Crystal  Symmetry  System  Theory  Ionization potential (IP) [eV]
(001) β-NbNO surface  -  7.6 Å thick  DFT-LDA  7.16
LaAlO$_3$ (lanthanum aluminium oxide)  I4/mcm, no. 140  (100) surface plane, 8.1 Å thick  PBE+D3(BJ)  6.08
(110) ordered AlP$_{0.5}$As$_{0.5}$ surface  Pmn2$_1$, no. 31  10.2 Å thick  r2SCAN meta-GGA  5.75
HfO$_2$ (hafnium(IV) oxide)  Pca2$_1$, no. 29  (100) surface plane, 10.4 Å thick  DFT (PBE)  7.16
(100) Si$_2$CN$_4$ surface  Aea2, no. 41  11.0 Å thick  DFT-LDA  6.87
(11-20) Ga$_3$PAsSb surface  P3m1, no. 156  4.1 Å thick  DFT (PBEsol)  5.14
(110) KNaGeF$_6$ surface  F-43m, no. 216  11.7 Å thick  DFT (PBE)  8.31
(110) SnSSe surface  I4$_1$md, no. 109  5.3 Å thick  DFT (PBEsol)  5.49